With r2SCAN, we obtain for indium on the tin site (InSn) in IrSnSe (P21/c) (1 in 12) a substitution energy of 0.66 eV. With SOGGA, we obtain for Ti3CoPd2 (P4/mmm) (remark: doubtful: it includes the strain energy of another functional's geometry) a formation energy of -0.49 eV per atom. With revTPSS, we obtain for AgAuAl2O4 (C2/m) a calculated band gap of 0.99 eV. Calculations on selenium on the bromine site (SeBr) in Cs2SnBr2Cl4 (I4/mmm) (1 in 8) with WC yield a substitution energy of 2.47 eV. With MACE-MPA-0 (machine-learned potential), we obtain for manganese on the titanium site (MnTi) in TiPdGe (P31m) (1 in 9) a substitution energy of 1.19 eV. Calculations on Ti2Ag3 (I4/mmm) with PBEsol yield a volume of 16.6 Å³ per atom. Calculations on the (11-20) La2RhPtP2 surface (P-6m2) (4.1 Å film) with GAM (remark: doubtful: it includes the strain energy of another functional's geometry) yield a surface energy of 0.96 J/m². Calculations on cubic perovskite SrFeO3 (Pm-3m) with PBEsol+DMFT yield a largest lasting moment of a d shell in the paramagnet of 3.704 μB and a largest instantaneous moment of a d shell of 3.870 μB. With PET-MAD-S 1.6 (machine-learned potential), we obtain for NaAg2Tl3S6 (C2/m) a volume of 21.3 Å³ per atom. Calculations on a 2D form of Pb2CdO2I2 (C2/m) (1 layer) with HISS yield an electron affinity of 2.74 eV. With r2SCAN+D3(BJ)-ATM, we obtain for La2Pt2Au (P4/mbm) (remark: doubtful) a density of states within about 0.2 eV of the Fermi level of 0.510 states/eV per atom. With PBEsol, we obtain for the (110) Nb4RhPt3 surface (P4/mmm) (9.9 Å film) a density of states within about 0.2 eV of the Fermi level of 0.922 states/eV per atom. Calculations on As substituting for Te (site 1 of 2) in Ge6S3SeTe2 (P1) (1 in 4) with HSE06 yield a calculated gap between filled and empty levels of 0.000 eV. Calculations on Ba2As (Pnma) with HISS yield a density of states within about 0.4 eV of the Fermi level of 0.567 states/eV per atom. With r2SCAN, we obtain for the (11-20) surface of Zr2TiVC4 (R3m) (7.9 Å film) a calculated band gap of 0.00 eV. Calculations on MgTiIrAl (F-43m) with PBEsol yield a formation energy of -0.64 eV per atom.